Simulation summary

[PBEsol+D3(BJ)] Zn5SSe4 in R3m: energy of formation = -0.65 eV/atom
[HSE06] lanthanum tantalate in P4/nbm: density = 7.665 g/cm³, mean distance to the nearest neighbour = 1.979 Å, lattice constant a = 5.650 Å, lattice constant c = 5.210 Å, mean distance from the La site to its 6 nearest neighbours = 2.502 Å
[GGA-PBEsol] BaPt2Cu3 in P6/mmm: resistivity times mean free path, ρλ (in the basal plane) = 19.55 10⁻¹⁶ Ω m², resistivity times mean free path, ρλ (along c) = 13.55 10⁻¹⁶ Ω m², Poisson's ratio (Hill average) = 0.327, longitudinal speed of sound in a polycrystal = 3.957 km/s, transverse speed of sound in a polycrystal = 2.008 km/s, elastic Debye temperature = 258.9 K
[GGA-PBEsol] Hf3TaAl2C2 in P3m1: theoretical band gap = 0.00 eV
[SCAN] Cu2MnSiSe4 in I-42m (remark: doubtful: it includes the strain energy of another functional's geometry): energy of formation = -0.47 eV/atom
[vdW-DF2] Pt3Cd in Pm-3m: energy of formation = -0.22 eV/atom
[r²SCAN] Zn2SnGeP4 in I-4, +2.4% shear strain between [100] and [001] (remark: without LO-TO splitting): top optical phonon = 375 cm-1
[GGA-PBEsol] Sc6CuAuIn4 in I4/mmm: volume = 20.4 Å³/atom
[GGA-PBEsol] BaAs in P-6m2: volume = 34.9 Å³/atom
[GGA-PBEsol] calcium metavanadate in C2/m, (001) in-plane biaxial strain of -3%: energy relative to the unstrained cell = 6.207 meV/atom, mean in-plane stress, positive in tension = -2.223 GPa
[TM] Fe5Al4Si in P4/mmm: density of states within about 0.2 eV of the Fermi level = 0.966 states/eV per atom, spin polarisation near the Fermi level = -67.34 %, largest spin moment on one atom = 0.771 μB
[HISS] VTa2Nb2 in P-1: volume = 17.2 Å³/atom